Calculated properties

| Crystal | Theory | Remark | Transition-state energy referenced to the vapor-phase reactant [eV] |
|---|---|---|---|
| the reaction SiH3OC(CH3)(CHC(CH3)(O))* → SiH2OC(CH3)(CHC(CH3)(O))* + H* on Si-terminated CoSi2(111) | r2SCAN+rVV10//rev-vdW-DF2 | the same calculation in rev-vdW-DF2 missed its lab check; the saddle is mainly another motion than the bond's breaking | -1.23 |
| cleavage of one H atom from adsorbed CH3NH2 to form CH3NH* and H* on the Sc/Si termination of ScSi(010) (axes chosen so that c < a < b) | optB88-vdW//rev-vdW-DF2 | the same calculation in rev-vdW-DF2 missed its lab check | -0.20 |